Computed values

MACE-MPA-0 (machine-learned potential) gives Ti4Co [Ibam] a lowest zone-center optical phonon frequency (negative if imaginary) of 35.94 cm⁻¹.
PBEsol gives tetragonal Cr2FeGaN [P4/mmm] a lowest zone-center optical phonon frequency (negative if imaginary) of 99.16 cm⁻¹.
GFN1-xTB (tight binding) gives Al6P4SbAs [C222] a lowest zone-center optical phonon frequency (negative if imaginary) of 57.01 cm⁻¹.
PET-OMat-S (machine-learned potential) predicts that tetragonal MoPt4Ni4 [I4/mmm] has a lowest zone-center optical phonon frequency (negative if imaginary) of 65.55 cm⁻¹.
PET-OMat-S (machine-learned potential) predicts that tetragonal LaPtGa5 [P4/mmm] has a lowest zone-center optical phonon frequency (negative if imaginary) of 61.73 cm⁻¹.
rev-vdW-DF2 predicts that trigonal ZrHfSnS6 [P3m1] has a lowest zone-center optical phonon frequency (negative if imaginary) of 20.46 cm⁻¹.
PBEsol predicts that tetragonal AgScF4 [P4/mmm] has a lowest zone-center optical phonon frequency (negative if imaginary) of 79.08 cm⁻¹, a reflectance at 589 nm of 7.911 %, a real part of the complex refractive index at 589 nm of 1.783, an imaginary refractive index (589 nm) of 0.000, a real part of the complex refractive index at 193 nm of 1.980 and an imaginary refractive index (193 nm) of 0.490.
PBEsol predicts that orthorhombic Tl3AgH4 [Imm2] has a lowest zone-center optical phonon frequency (negative if imaginary) of 21.51 cm⁻¹.
PET-OMat-S+D3(BJ) (machine-learned potential) predicts that triclinic C10H6N2O4 [P-1] (4.5 GPa) has a lowest zone-center optical phonon frequency (negative if imaginary) of 93.88 cm⁻¹.
PET-OMat-S (machine-learned potential) predicts that tetragonal LuCo2Ga2 [I4/mmm] has a lowest zone-center optical phonon frequency (negative if imaginary) of 65.90 cm⁻¹.
MACE-MPA-0 (machine-learned potential) predicts that monoclinic HfAu4Zn [C2/m] has a lowest zone-center optical phonon frequency (negative if imaginary) of 58.82 cm⁻¹.
PET-OMat-S (machine-learned potential) predicts that Co3Pt2Pd5 [P4/mmm] has a lowest zone-center optical phonon frequency (negative if imaginary) of 44.36 cm⁻¹.